TiC (Fm-3m, No. 225), (311) face, 15.7 Å slab, cut between atomic planes 0.65 Å apart, with C outermost on one side and Ti on the other, reconstructed in a cell of 5.30 × 6.12 Å at 107°, on the side cut with Ti outermost, for the C atom 1.72 Å below the outermost atom by DFT-r2SCAN (remark: may depend on the slab's thickness; r2SCAN probably overstates the clean faces' magnetism) → net Bader charge -1.90 e, d_min(C-Ti) 2.01 Å, on-site magnetic moment m 0.02 μ_B
MgO (Fm-3m), (110) surface, 16.3 Å slab, with a stepped cut in a cell of 4.20 × 5.93 Å, for the O atom 1.45 Å below the outermost atom by DFT-r2SCAN → net Bader charge -1.66 e, d_min(O-Mg) 1.974 Å
NiSi (Pnma, No. 62), (001) face, MnP-type structure, axes b < a < c, 16.7 Å slab, cut between atomic planes 0.93 Å apart, with Si outermost on both sides, reconstructed in a cell of 5.11 × 6.69 Å, for the Ni atom 1.15 Å below the outermost atom by DFT-r2SCAN → net Bader charge -0.44 e, d_min(Ni–Si), lower of 2 distinct values 2.23 Å, minimum Ni–Si separation (largest of its 2 different values) 2.231 Å
ZrC (Fm-3m), (111) surface, 16.3 Å slab, with a stepped cut in a cell of 6.66 × 6.66 Å at 60°, for the C atom 0.02 Å below the outermost atom by DFT-r2SCAN (remark: may depend on the slab's thickness; r2SCAN probably overstates the clean faces' magnetism) → net Bader charge -1.00 e, shortest C-C interatomic distance 1.331 Å, on-site magnetic moment m 0.02 μ_B
TiN (Fm-3m, No. 225), (111) face, one face of a slab cut with steps, 17.1 Å thick, lateral cell 5.98 by 5.98 Å, included angle 60°, uppermost N on that face by DFT-r2SCAN (remark: r2SCAN probably overstates the clean faces' magnetism) → net Bader charge -1.49 e, d_min(N-Ti) 1.938 Å